Calculated properties

HSE06 gives the (111̄) ordered CuAlTe₀.₅S₁.₅ surface (C2) (Al termination above 2 S, from the bulk band edges) an ionization energy of 5.88 eV.
HSE06 predicts that a (010)-oriented surface of wilhelmkleinite (ZnFe₂(AsO₄)₂(OH)₂) (O termination above FeAsO₃H, from the bulk band edges) has an ionization energy of 9.26 eV.
r2SCAN+rVV10 gives the (100) strontium trisulfide surface (Aea2) (S termination above SrS, from the bulk band edges) an ionization energy of 4.49 eV.
r2SCAN gives the (011̄1) hexagonal perovskite Ba₅Nb₄O₁₅ surface (BaO termination above Ba, from the bulk band edges) an ionization energy of 4.34 eV.
r2SCAN+rVV10 predicts that the (110) surface of CsHg5Cl11 (C2/m) (ending in Cl over Cl and Hg, from the bulk band edges) has an ionization energy of 7.34 eV.
HSE06 gives the (101̄) CuMg₅O₆ surface (C2/m) (O termination above CuMg₅O₄, from the bulk band edges) an ionization energy of 5.76 eV.
HSE06 predicts that the (001) NaAu(CN₃S₂)₂·3H₂O surface (P1̄) (H termination above O, from the bulk band edges) has an ionization energy of 5.27 eV.
HSE06 predicts that the (110) surface of Ag2CuAsS4 (I-4) (ending in S over AgAs, from the bulk band edges) has an ionization energy of 6.48 eV.
r2SCAN predicts that the (10-12) surface of CdZnSeS (P3m1) (ending in half a plane of Cd over S, from the bulk band edges) has an ionization energy of 6.39 eV.
HSE06 gives the (011) RbSb₂(PO₄)(SO₄)₂ surface (P1̄) (Rb termination above O, from the bulk band edges) an ionization energy of 6.64 eV.
HSE06 predicts that the (110) rock-salt scandium mononitride surface (half a plane of ScN termination above ScN, from the bulk band edges) has an ionization energy of 4.06 eV.
r2SCAN gives the (101̄) SrVHTeO₆ surface (P2₁/c) (O termination above O (out of VO), Sr (out of SrO), O (out of SrO), Te, V (out of VO), HO and O, from the bulk band edges) an ionization energy of 6.44 eV.
HSE06 predicts that the (112̄0) MgIn₂TiO₆ surface (R3) (O termination above O and O, from the bulk band edges) has an ionization energy of 7.76 eV.
HSE06 gives the (101̄0) LaSiBO₅ stillwellite surface (P3₁) (O (out of LaSiO) termination above O, LaSi and O, from the bulk band edges) an ionization energy of 8.36 eV.
r2SCAN+rVV10 predicts that the (101̄) titanium triselenide surface (P2₁/m) (Se termination above 2 Se, from the bulk band edges) has an ionization energy of 4.88 eV.
HSE06 predicts that the (110) surface of scheelite-type HfSiO4 (I41/a) (ending in 2 O over HfSi, from the bulk band edges) has an ionization energy of 8.72 eV.
r2SCAN predicts that the (10-11) surface of NaBS2 (R-3c) (ending in S over BS, from the bulk band edges) has an ionization energy of 6.09 eV.
HSE06 gives the (011̄2) lithium hydrogen difluoride surface (R3̄m) (F termination above LiH, from the bulk band edges) an ionization energy of 10.52 eV.
HSE06 predicts that a (111)-oriented surface of sperrylite (platinum diarsenide) (3 As termination above As, from the bulk band edges) has an ionization energy of 5.27 eV.
r2SCAN predicts that the (110) magnesium diselenite surface (Pbcn) (O termination above Mg, from the bulk band edges) has an ionization energy of 6.54 eV.
r2SCAN+rVV10 gives the (001) Bi₄(P₂Se₆)₃ surface (P1̄) (Se termination above Se and 3 Se, from the bulk band edges) an ionization energy of 5.85 eV.
HSE06 gives the (001) sodium hexafluoroscandate surface (P2₁/c) (NaF termination above F, from the bulk band edges) an ionization energy of 9.30 eV.
r2SCAN+U gives the (001) MgTi₁₄O₂₅ surface (C2/c) (MgTi₄O₅ termination above 5 O, from the bulk band edges) an ionization energy of 2.57 eV.
r2SCAN+rVV10 gives the (112̄0) ordered Mg₀.₅Zn₀.₅Te₀.₅Se₀.₅ surface (R3m) (MgZnTeSe termination above MgZnTeSe, from the bulk band edges) an ionization energy of 5.58 eV.
HSE06 gives the (001) CsSmZnTe₃ surface (Cmcm) (half a plane of CsZnTe termination above Te, from the bulk band edges) (remark: 4f levels left out) an ionization energy of 4.79 eV.
r2SCAN predicts that the (001) CsTl surface (Fddd) (Cs termination above Cs and 2 Tl, from the bulk band edges) has an ionization energy of 1.83 eV.
HSE06 gives the (011̄) C₁₄H₆K₂O₁₈Tb₂ surface (P1̄) (H (out of HO) termination above half a plane of H, K, O, O (out of HO) and H, from the bulk band edges) (remark: 4f levels left out) an ionization energy of 6.66 eV.
r2SCAN gives the (10-11) surface of CuGeO3 (R-3) (ending in Cu over 2 O, from the bulk band edges) an ionization energy of 6.64 eV.
HSE06 gives the (100) GaCrNbO₆ surface (P4₂nm) (3 O termination above GaCrNb, from the bulk band edges) an ionization energy of 8.31 eV.
r2SCAN predicts that the (102̄) Y₂OS₂ surface (P2₁/c) (S termination above Y, from the bulk band edges) has an ionization energy of 5.78 eV.
HSE06 predicts that the (10-10) surface of BaTiO3 (P63/mmc) (ending in half a plane of Ba2O2 over 2 O, from the bulk band edges) has an ionization energy of 5.05 eV.
r2SCAN+rVV10 predicts that the (101̄2) zinc telluride surface (P6₄22) (ZnTe termination above ZnTe and ZnTe, from the bulk band edges) has an ionization energy of 5.33 eV. In experiments on ZnTe (F-43m), the ionisation energy is 5.79 eV.